Cl10 H6 N2 Sb2 (space group P1, triclinic) was studied in r2SCAN+D4, where its crystallographic density Dx equals 2.51 g/cm^3.